DFT results

| formula | case | functional | remark | result |
|---|---|---|---|---|
| isolated slab with 6 metal-atom layers built from bulk non-polar Pbcn HfO<sub>2</sub> in the (110) orientation | indexed on a 4.9 × 5.7 × 5.2 Å cell, bare | r2SCAN+rVV10 | not checked against measurements; the k-mesh can miss a band edge | bulk-referenced electron affinity (average of the two surfaces) 1.67 eV |
| a free-standing (110) film of 8 cation layers cut from polar orthorhombic (Pca21) Hf0.5Zr0.5O2 | polar axis c, Hf and Zr in alternate planes, in-plane lattice relaxed, with areas as cut, bare | one-shot HSE06 on r2SCAN+rVV10 orbitals and geometries | not checked against measurements; the k-mesh can miss a band edge | bulk-referenced electron affinity (average of the two surfaces) 1.15 eV |
| isolated slab with 3 metal-atom layers built from bulk P21/c ZrO<sub>2</sub> in the (110) orientation | bare | one-shot HSE06 on r2SCAN+rVV10 orbitals and geometries | not checked against measurements; the k-mesh can miss a band edge | electron affinity from the bulk band edge for the surface with the higher vacuum level 1.48 eV; bulk-referenced electron affinity (lower-vacuum-level side) 1.38 eV |
| suspended 6-cation-layer-thick TiO<sub>2</sub> membrane cut parallel to the (112) plane of anatase (I41/amd) | with 1 × (O added as a peroxide) on each face per 29 Å² cell | one-shot HSE06 on r2SCAN+rVV10 orbitals and geometries | not checked against measurements; one-shot gaps come out too wide in this compound; the k-mesh can miss a band edge | electron affinity averaged over both surfaces 4.67 eV; calculated E<sub>g</sub> (counting any surface states) 4.2 eV |